{"compound": "aqueous equilibrium [Ce(H2PO4)(H2O)8]³⁺ ⇌ [Ce(H2PO4)(OH)(H2O)6]²⁺ + H2O + H⁺", "system": "ligand, in any protonation state: phosphate", "method": "LC-ωPBE-D3(BJ)/SMD//B3LYP-D4 with no outer waters and a literature proton hydration energy", "remark": "the same calculation in ωB97M-V/SMD missed its lab check; the method's mean absolute error on like measurements is 4.1 log units", "acidity constant pK_a at 25 °C": -7.6}